{"compound": "GaAl₂P₂N", "space_group": "#44", "method": "PET-OMAD-S (machine-learned potential)", "formation energy [eV per atom]": -0.51}
{"compound": "V₂PdAsS₄", "space_group": "#164", "method": "r2SCAN+SOC", "D(E) averaged from about 0.2 eV below to about 0.2 eV above EF [states/eV per atom]": 0.476}
{"compound": "Pd7In", "space_group": "I4/mmm", "system": "+2% uniaxial strain along [100]", "method": "PBEsol", "remark": "without LO-TO splitting", "highest-frequency Γ mode without LO–TO splitting [cm⁻¹]": 218}
{"compound": "Cu₂SnSiO₆", "space_group": "#25", "system": "+2.25% shear strain between [100] and [010]", "method": "SCAN", "remark": "not the ground state", "calculated Eg [eV]": 1.26}
{"compound": "CsHF", "space_group": "C2/m", "method": "SOGGA", "remark": "without LO-TO splitting", "highest-frequency Γ mode without LO–TO splitting [cm⁻¹]": 3958}
{"compound": "AgAuS₂", "space_group": "#12", "system": "+1% uniaxial strain along [100]", "method": "rVV10", "atomic volume [A^3/atom]": 21.5}
{"compound": "Lu₃BiO₄Br₄", "space_group": "#107", "method": "PBEsol", "remark": "doubtful: it includes the strain energy of another functional's geometry", "LuOBr–BiOBr mixing energy (P4/nmm endmembers as reference) [meV atom⁻¹]": 25.25}
{"compound": "HfMnAu4", "space_group": "P4/mmm", "system": "at 4 GPa", "method": "HSE12s", "D(E) averaged from about 0.2 eV below to about 0.2 eV above EF [states/eV per atom]": 0.265, "spin polarization near EF [%]": 15.56, "maximum site-projected spin moment [Bohr magnetons]": 4.594}